Computed values

Within DFT (r2SCAN), CaZnSi2N4 (I-4, tetragonal) (remark: doubtful) is found to have a direction-averaged hole mass mh (harmonic mean) of 3.026 mₑ. Within DFT-PBEsol, LiBa2AlS4 (P2_1/m, monoclinic) is found to have a direction-averaged hole mass mh (harmonic mean) of 0.696 mₑ, a shear modulus (VRH average) of 21.34 GPa, a modulus of elasticity (Hill average) of 55.53 GPa, a ν_VRH of 0.301 and a polycrystalline longitudinal sound velocity of 4.463 km s⁻¹. Within EV93, LiTaIrAl (F-43m) is found to have a direction-averaged hole mass mh (harmonic mean) of 0.314 mₑ. A free-standing 2D crystal of HfSn2S3Se3 (R3, rhombohedral) (1 layer) was studied in rVV10, where its direction-averaged hole mass mh (harmonic mean) equals 0.200 mₑ. Cs2CaSe2 (Ibam, orthorhombic) was studied in DFT-PBEsol, where its direction-averaged hole mass mh (harmonic mean) equals 1.042 mₑ, its shear modulus (VRH average) equals 5.38 GPa, its modulus of elasticity (Hill average) equals 14.65 GPa, its ν_VRH equals 0.361 and its polycrystalline longitudinal sound velocity equals 2.547 km s⁻¹. Mg7HgS2Te6 (Pm, monoclinic) was studied in HLE16, where its direction-averaged hole mass mh (harmonic mean) equals 0.614 mₑ. ScAsS3 (P21/m) was studied in DFT (LDA), where its direction-averaged hole mass mh (harmonic mean) equals 0.643 mₑ. Within r²SCAN+D3(BJ), Zr2Ti2SeS7 (Cm) is found to have a direction-averaged hole mass mh (harmonic mean) of 0.624 mₑ and a ZrTiSe4–ZrTiS4 mixing energy (P2/m endmembers as reference) of -1.745 meV per atom.